free-standing monolayer 1H-MoS₂ with one Re_Mo substitutional defect and one adsorbed Ca atom, at the transition state for passing through by r2SCAN+rVV10 → minimum Ca–Mo distance 2.85 Å, deformation energy of the sheet 7.64 eV